Calculated properties

We ran PBEsol on r2SCAN geometries on a Na-for-Zr substitution in cubic ZrN in No. 225 (remark: not checked against measurements) and found that its solution energy of Na relative to bulk Na and bulk Zr is 2.59 eV. We ran ωB97X-D3(BJ) on gaseous LaCl2Br⁺ (doublet, cation of: bromodichlorolanthanum) and found that its smallest lanthanum–chlorine internuclear separation (central atom to ligand) is 2.496 angstrom, its center-to-ligand d_max(La–Cl) is 2.627 angstrom, its La–Br interatomic distance is 2.823 angstrom, its θ_min(Br–La–Cl) is 61 deg, its largest ∠Br–La–Cl is 109 deg and its θ_Cl-La-Cl is 111 deg.